Within r²SCAN ΔSCF on r²SCAN+rVV10 geometries, a surface Ta atom (bonded to 3 N, and to 2 O of the adsorbate; level with the adsorbate-free surface's top heavy atom; one of 3 alike) beside reacted RuO4 (split into Ru (on Ta) and 4 × O (on Ta)) on bare θ-TaN(0001), ending in Ta (coverage 1.12 per nm²) (remark: its lab check passed, but had no case like this; the surface is metastable, as it has a lower form; other products may be lower) is found to have a Ta 4f7/2 binding energy shift relative to the substrate peak of -0.22 eV, a Ta 4f7/2 core-level shift excluding final-state screening, relative to the same line of the substrate of 0.08 eV and a screening component of the substrate-referenced tantalum 4f7/2 binding-energy shift of -0.30 eV.